DFT results

HSE06 ΔSCF on r2SCAN+rVV10 geometries run on bare (0001) β-Si3N4, C atom (bonded to 3 H and Al, and to Si of the surface; one of 2 alike) of intact adsorbed AlMe3, coverage 0.67 per nm² (remark: not checked against measurements; the surface is metastable, as it has a lower form; at best metastable, as a reacted form is lower) finished: C 1s XPS chemical shift vs. gas-phase Al(CH3)3 (its C bonded to 3 H and Al) = 0.85 eV